DFT results

r2SCAN+rVV10 run on NiCa (space group P63/mmc) finished: mean Bader basin volume (Ca) = 25.0 Å³, mean Bader basin volume (Ni) = 23.6 Å³
r2SCAN run on ZnAg2Zr (space group F-43m) finished: mean Bader basin volume (Zr) = 15.0 Å³, mean Bader basin volume (Ag) = 19.3 Å³, mean Bader basin volume (Zn) = 16.4 Å³
r2SCAN run on SnYF7 (space group P21/c) finished: mean Bader basin volume (Y) = 11.7 Å³, mean Bader basin volume (Sn) = 9.2 Å³, mean Bader basin volume (F) = 15.1 Å³
r2SCAN+rVV10 run on NbCs2Cl5F (space group I4mm) finished: mean Bader basin volume (Cs) = 36.5 Å³, mean Bader basin volume (Nb) = 11.7 Å³, mean Bader basin volume (Cl) = 31.2 Å³, mean Bader basin volume (F) = 18.7 Å³
r2SCAN run on Sc2Cu3 (space group Cmce) finished: mean Bader basin volume (Sc) = 12.2 Å³, mean Bader basin volume (Cu) = 19.0 Å³
r2SCAN run on Y2Pd5Zn2In (space group P4/mbm) finished: mean Bader basin volume (Y) = 15.1 Å³, mean Bader basin volume (Pd) = 20.6 Å³, mean Bader basin volume (Zn) = 12.8 Å³, mean Bader basin volume (In) = 18.7 Å³
r2SCAN run on ZnNiMg2Ba (space group P4/mmm) finished: mean Bader basin volume (Ba) = 30.4 Å³, mean Bader basin volume (Mg) = 11.8 Å³, mean Bader basin volume (Ni) = 40.1 Å³, mean Bader basin volume (Zn) = 25.4 Å³
r2SCAN run on W2MoCoB3 (space group Cmcm) finished: mean Bader basin volume (W) = 12.8 Å³, mean Bader basin volume (Mo) = 12.0 Å³, mean Bader basin volume (Co) = 9.8 Å³, mean Bader basin volume (B) = 8.0 Å³
r2SCAN+rVV10 run on Cd2Cs2AsP (space group P4mm) finished: mean Bader basin volume (Cs) = 37.1 Å³, mean Bader basin volume (Cd) = 20.4 Å³, mean Bader basin volume (As) = 33.0 Å³, mean Bader basin volume (P) = 31.5 Å³
r2SCAN+rVV10 run on C6H34B20N2O2 (space group P-1) finished: mean Bader basin volume (C) = 9.5 Å³, mean Bader basin volume (H) = 8.3 Å³, mean Bader basin volume (B) = 7.1 Å³, mean Bader basin volume (O) = 17.2 Å³, mean Bader basin volume (N) = 14.0 Å³
r2SCAN+rVV10 run on C14H10Br2CuN4 (space group P21/c) finished: mean Bader basin volume (Cu) = 11.6 Å³, mean Bader basin volume (C) = 10.4 Å³, mean Bader basin volume (N) = 13.3 Å³, mean Bader basin volume (H) = 5.8 Å³, mean Bader basin volume (Br) = 33.8 Å³
r2SCAN run on Zn11Ca3 (space group Immm) finished: mean Bader basin volume (Ca) = 13.9 Å³, mean Bader basin volume (Zn) = 19.2 Å³